Computed values

Formula	System	Method	Remark	Result
aqueous GeH3-SnH3 + OH⁻ reaction (Ge–Sn cleavage, GeSn cluster model)	3 further explicit waters, etchant at 1 mol/L, direct path with no adduct	ωB97M-V/C-PCM//B3LYP-D4	this method missed its lab check; the change with temperature is unreliable	log10 of the per-bond transition state theory rate in s⁻¹ at 80 °C in 1 M etchant -2.1
t-phase ZrO2 (P42/nmc) with 6.25% Er (cation-site basis) and 1.56% compensating O vacancies (O-site basis)	clamped to the polar phase's (001) plane at 0% biaxial strain, in its own lowest orientation, one quasi-random Zr30Er2O63 cell	r²SCAN+rVV10	this method missed its lab check	ε_r^S (static, mean) 45.5; out-of-plane static permittivity at fixed strain, fourfold axis in plane 59.2; smallest principal component of the clamped static dielectric tensor 19.9; intermediate principal static dielectric constant at constant strain 53.7; maximum principal value of the clamped static dielectric tensor (constant strain) 62.8
the gas-phase dissociative electron attachment e⁻ + ClF5 → ClF4 + F⁻	-	B2GP-PLYP-D3(BJ)//ωB97X-D3(BJ)	not checked against measurements	thermodynamic threshold energy at 0 K -1.74 eV
gaseous Mo(cod)	name: (1,5-cyclooctadiene)molybdenum	ωB97X-D3(BJ)	-	E_ZPE 4.924 eV